[DFT (r2SCAN)] cobalt disilicide (CoSi2) (space group Fm-3m, #225), cleavage through a sheet of Al on Co sites in the (111) plane, C1 fluorite type, Al density 2.05 nm⁻² (1/4 planar primitive cells), cell kept neutral, split between atomic planes 1.53 Å apart, Si as the outermost layer on each side (remark: not checked against measurements): change in the rigid work of separation per Al atom (from the pure crystal's) = -0.68 eV, peak traction (in rigid separation) = 29.7 GPa, relative change in the peak traction (from the pure crystal's) = -3.5 %